Task: estimate the r2SCAN+rVV10 result for fluorinated α-Al2O3(0001), with 15.3 bridging F per nm², after replacing 1.5 O per nm² by 2 F each (1.37 nm² cell) (remark: a rebuilt layer, which a real surface needn't reach).
Answer: mean Bader charge before the modification, lifted surface Al bonded to 2 F of the added atoms 2.62 e, mean q_Bader(Al) after modification, lifted surface Al bonded to 2 added F atoms 2.63 e, mean length of the intact back bonds to F before the modification (lifted surface Al bonded to 2 F of the added atoms) 1.845 Å and mean length of the intact back bonds to F after the modification (lifted surface Al bonded to 2 F of the added atoms) 1.881 Å

Task: estimate the transition-state theory on r2SCAN+rVV10 result for the reaction O-H* + MoCl5 → O-MoCl4* + HCl at a full inhibitor layer of (3-aminopropyl)triethoxysilane (bound by APTES + H* → SiC7H18NO2* + C2H6O; 1.4 per nm²), less one molecule per cell, on amorphous SiO2 with 4.1 OH per nm² (1.45 nm² cell, gas at 10 Pa) (remark: not checked against measurements; an unconfirmed saddle; one patch of a glass that a learned potential made; the slab has a lower form; with estimated vibrations).
Answer: Arrhenius activation energy referenced to the adsorbed state at 400 °C 1.11 eV, log10 A (s⁻¹), reaction from the adsorbed state, 400 °C 13.2, common logarithm of the forward reaction rate coefficient (per second, from the adsorbed state) at 400 °C 4.9, log10(k_−1/s⁻¹) for the reverse step at 400 °C 9.5 and log10 of the reactive sticking coefficient at 400 °C -2.0

Task: estimate the ωB97X-D3(BJ) result for the gas-phase formation of HfHCl3 and Al(CH3)2Cl from HfCl4 and AlH(CH3)2 via ligand exchange.
Answer: new Hf–H bond length in the first product 1.83 Å, BO_Mayer(Hf–H) of the new bond in product 1 0.98, q_Hf (Hirshfeld, product 1) 0.66 e, distance between the newly bonded Al and Cl atoms in the second product 2.11 Å, Mayer bond order of the second product's new aluminum–chlorine bond 1.14 and net charge on Al in the second product from Hirshfeld population analysis 0.58 e

Q: What does PBEsol on HSE06 geometries give for a Pt-on-Zn substitution in ZnO (charge +1, spin 1/2, about Cs symmetry, nucleus: Zn with 4 O at 1.96 to 1.97 Å, 3.51 Å from the atom with the most spin, mean of 2 alike) (remark: the isotropic part lacks core polarization)?
A: The ⁶⁷Zn Fermi contact parameter a is 5.60 MHz and the b(⁶⁷Zn) (hyperfine convention A∥ = a + 2b) is 0.91 MHz.

Task: estimate the PBEsol ΔSCF on r2SCAN+rVV10 geometries result for an O atom (in ClMoO2; bonded to Mo, and to Ir of the surface; one of 2 alike) of the adsorbed product of the step MoO2Cl2 → MoO2Cl* + Cl* on bare Ir(111) (coverage 0.98 per nm²) (remark: not checked against measurements; the product may have lower forms).
Answer: O 1s core-level shift (CLS) from O bound to Mo in gas-phase MoO2Cl2 after conversion to the vacuum scale by adding the adsorbate-free surface's work function -2.52 eV

Q: What does B2GP-PLYP-D3(BJ)//ωB97X-D3(BJ) give for the gas-phase dissociative electron attachment e⁻ + PMe2(SMe) → PMe2 + SMe⁻ (remark: not checked against measurements)?
A: The E_th (thermochemical, 0 K) is 1.07 eV.

Q: What does RPBE//r2SCAN+rVV10 give for the reaction 1/2 F2(g) → F(surface) on tungsten (110) surface, bare before adsorption, with 4.7 × 10¹⁴ F atoms/cm² adsorbed (0.85 nm² cell) (remark: r2SCAN+rVV10 missed its lab check)?
A: The coverage-averaged reaction energy, 0 → this coverage is -3.50 eV and the ΔE_r averaged over the coverage interval starting at 3.5 nm⁻² and ending at this coverage is -3.40 eV.

Q: What does r2SCAN ΔSCF on r2SCAN+rVV10 geometries give for a Si atom (bonded to N and 3 C) of intact adsorbed trimethyl(pyrrolidino)silane on clean (100) surface of TiN (coverage 0.86 per nm²) (remark: not checked against measurements)?
A: The initial-state part of the Si 2p3/2 shift (relative to Si bonded to N and 3 C in gaseous SiMe3(NC4H8), after adding the adsorbate-free surface's work function) is 1.14 eV.

Q: What does r2SCAN + Boltzmann transport with a constant mean free path give for cubic NiH [Fm-3m] (r2SCAN structure) (remark: this method missed its lab check)?
A: The apparent Hall density at T = 295 K based on the magnitude of the average R_H is 26.8 ×10²² cm⁻³ and the Hall mobility per nm of mean free path at 295 K is 0.336 cm²/Vs.

Task: estimate the LAK on r2SCAN geometries result for an In atom (bonded to 5 O at 2.07 to 2.37 Å) in amorphous phase of In-Ga-Zn-O with 4:2:3 cation stoichiometry (defect-free, quenched sample 4) (remark: such values missed their lab check, which had only other elements; a learned potential made the glass).
Answer: quadrupole coupling constant C_Q of ¹¹⁵In -126 MHz

Task: estimate the rev-vdW-DF2//r2SCAN+rVV10 result for the reaction Ru(chd)(CO)3 → C9H7O3Ru* + H* (by C-H scission; Ru(chd)(CO)3 = tricarbonyl(1,3-cyclohexadiene)ruthenium) at a full inhibitor layer of acetylacetone (enol) (bound by Hacac → C5H7O2* + ½ H2; 2.5 per nm²) on clean Ru(0001) surface (1.57 nm² cell) (remark: not checked against measurements; the inhibitors move aside, over an unknown barrier).
Answer: E_TS relative to the separated reactants 0.80 eV, activation barrier from the adsorbed state 1.47 eV, change in transition-state energy due to the inhibitor (inhibited − uninhibited, most favorable site on each) 3.21 eV and ΔE_r for forming the adsorbed products from the non-interacting reactants 0.44 eV

Q: What does r2SCAN-D4//ωB97X-D3(BJ) give for the gas-phase dissociation ZrCl3(NEt2) → ZrCl2(NEt2) + Cl (remark: not checked against measurements)?
A: The bond dissociation energy D_0 is 5.04 eV.